formula & space group & system & functional & result & expt. \\
\hline
Rh3PtAl4 & Pmmm & - & MACE-MPA-0 (machine-learned potential) & lowest optical-branch frequency at the BZ center (negative for an imaginary mode) 80.89 cm⁻¹ & - \\
KC2N2Br & C2/m & - & PET-MAD-S 1.6 (machine-learned potential) & lowest optical-branch frequency at the BZ center (negative for an imaginary mode) -100.9 cm⁻¹ & - \\
Sn4SSe2Te & P2/m & on the lattice of Pb4SSe2Te & r²SCAN & lowest optical-branch frequency at the BZ center (negative for an imaginary mode) -115.7 cm⁻¹ & - \\
A15 Ti$_3$Pt & - & -1% biaxial strain in the (111) plane & HSE06 & lowest optical-branch frequency at the BZ center (negative for an imaginary mode) 117.6 cm⁻¹ & - \\
MgWO$_4$ & I4$_1$/a & - & PET-OMat-S (machine-learned potential) & lowest optical-branch frequency at the BZ center (negative for an imaginary mode) -64.18 cm⁻¹ & - \\
Sn$_6$SiO$_8$ & F$\bar{4}$3m & - & HISS & lowest optical-branch frequency at the BZ center (negative for an imaginary mode) -106.5 cm⁻¹ & - \\
CsLiTe & P-6m2 & - & GGA-PBEsol & lowest optical-branch frequency at the BZ center (negative for an imaginary mode) 62.28 cm⁻¹; mean electronic dielectric constant ε$_∞$ 4.499; directionally averaged long-wavelength refractive index 2.121; double refraction (n$_e$ − n$_o$) 0.031 & - \\
TiCr$_5$ & C2/m & on the lattice of TiV5 & GGA-PBEsol & lowest optical-branch frequency at the BZ center (negative for an imaginary mode) 165.8 cm⁻¹ & - \\
TlSbTeO$_6$ & P312 & - & LDA & lowest optical-branch frequency at the BZ center (negative for an imaginary mode) 53.79 cm⁻¹ & - \\
Mg$_2$SiO$_4$ & Cmc2$_1$ & at 20 GPa & GGA-PBEsol & lowest optical-branch frequency at the BZ center (negative for an imaginary mode) 114.0 cm⁻¹; mean electronic dielectric constant ε$_∞$ 3.242; directionally averaged long-wavelength refractive index 1.801 & Mg2SiO4 (forsterite) at ambient pressure: refractive index = 1.67 (at 589 nm, single value for birefringent crystal) \\
LaTiPd2Zn & I-4m2 & - & HSE06 & lowest optical-branch frequency at the BZ center (negative for an imaginary mode) 74.61 cm⁻¹ & - \\
Sr$_2$CN$_2$Cl$_2$ & C2/m & - & GGA-PBEsol & lowest optical-branch frequency at the BZ center (negative for an imaginary mode) 89.15 cm⁻¹; lattice thermal conductivity (κ$_{xx}$ + κ$_{yy}$ + κ$_{zz}$)/3 at 300 K 4.054 W m⁻¹ K⁻¹; κ$_l$,avg (300 K, no isotope scattering) 4.088 W m⁻¹ K⁻¹ & - \\
Ta$_3$ZrW$_2$ & P4/mmm & on the lattice of Ta3NbW2 & PET-OMat-S (machine-learned potential) & lowest optical-branch frequency at the BZ center (negative for an imaginary mode) 63.06 cm⁻¹ & - \\
Sr$_4$SnSe$_5$ & R$\bar{3}$m & - & HSE06 & lowest optical-branch frequency at the BZ center (negative for an imaginary mode) 28.26 cm⁻¹ & - \\
perovskite KZnF$_3$ & Pm$\bar{3}$m & at 15 GPa & GGA-PBEsol & lowest optical-branch frequency at the BZ center (negative for an imaginary mode) 149.3 cm⁻¹ & - \\
LaYCu$_2$Ga$_2$ & P$\bar{3}$m1 & - & GGA-PBEsol & lowest optical-branch frequency at the BZ center (negative for an imaginary mode) 68.43 cm⁻¹ & - \\